C3MoNTi3 in R3m; r2SCAN meta-GGA; calculated bandgap energy 0.00 eV